Calculated properties

Q: What does HSE06 ΔSCF on r2SCAN+rVV10 geometries give for a surface Zn atom (bonded to 3 O, and to F of the adsorbate; 1.5 Å below the adsorbate-free surface's top heavy atom) beside intact adsorbed BF3 on hydroxylated w-ZnO(0001) with a bridging OH coverage of 5.6 nm⁻² (adsorption density 0.92 nm⁻²) (remark: its lab check passed, but had no case like this; the slab has an unscreened polarization field; the slab's own field lowers the top's lines by roughly 0.2 eV against the substrate's; its calibration, in a metal, may not carry over; a bond of the surface opens)?
A: The BE(Zn 2p3/2) relative to E_vac of the surface prior to adsorption (single-line experimental calibration) is 1024.51 eV.